Computed values

With DFT-r2SCAN, we obtain for Nb3W2Mo4 in P-3m1, no. 164 a reflectance (450 nm) of 59 %, a reflectance (550 nm) of 57 %, a reflectance (633 nm) of 61 % and a reflectance (650 nm) of 61 %.